First-principles data

the aqueous cleavage of the Ti-N bond of Ti(OH)3-NHTi(OH)3 (a cluster model of the oxidised surface of a nitride of Ti) by acid hydrolysis with H3O⁺, 3 further explicit waters, etchant at 1 mol/L, hydrolysis
functional: ωB97M-V/SMD//B3LYP-D4
remark: this method missed its lab check; no saddle was found, so a constrained structure stands in for it; includes the metal's uptake of water; the metal may hold too few waters; forms with a further bridge, which can be much lower, were left out
electronic energy of the transition state relative to the separated reactants (Ti-N breaks): -91.4 kJ/mol

aqueous peracetic acid–HF oxidation of the Ge–H bond of GeH(SiH3)2–H as a molecular model of SiGe, 1 mol dm⁻³ preassociated etchant, 3 further water molecules treated explicitly, oxidation in one elementary step
functional: ωB97M-V/SMD//B3LYP-D4
remark: this method missed its lab check; probably too high, as this functional overestimates saddles with a long O-O bond
electronic energy of the transition state relative to the separated reactants (Ge-O forms, H-O forms, Ge-H breaks, O-O breaks and 2 H transfers): 87.9 kJ/mol